Q: What does PET-OMAD-S (machine-learned potential) give for the (100) surface plane of RuLaSi3 (I4mm) (4.3-Å-thick slab)?
A: The surface energy is 1.25 J/m².

Q: What does PBE+D3 give for the (11-20) surface plane of GaBSb2 (P3m1) (6.0-Å-thick slab) (remark: doubtful: it includes the strain energy of another functional's geometry)?
A: The surface energy is 0.52 J/m².

Q: What does DFT-r2SCAN give for the (001) surface of tetragonal scheelite BiVO4 (I41/a) (8.7 Å film) (remark: doubtful: it includes the strain energy of another functional's geometry)?
A: The surface energy is 0.50 J/m².

Q: What does DFT-r2SCAN give for the (11-20) surface of Al2NP (P3m1) (8.7 Å film) (remark: doubtful: it includes the strain energy of another functional's geometry)?
A: The surface energy is 0.40 J/m².

Q: What does DFT (LDA) give for the (100) surface of PtCoAl (I4mm) (6.9 Å film) (remark: doubtful: it includes the strain energy of another functional's geometry)?
A: The surface energy is 2.25 J/m².

Task: estimate the DFT-PBE result for the (010) surface plane of BiSb3S2Te4 (Cm) (8.3-Å-thick slab).
Answer: surface energy 0.22 J/m²

Task: estimate the PET-MAD-S 1.6 (machine-learned potential) result for the (11-20) surface of ZrWC (P3m1) (6.3 Å film).
Answer: surface energy 2.97 J/m²

Q: What does SevenNet-l3i5 (machine-learned potential) give for the (11-20) surface plane of Hf2N2S (P63/mmc) (7.1-Å-thick slab)?
A: The surface energy is 1.22 J/m².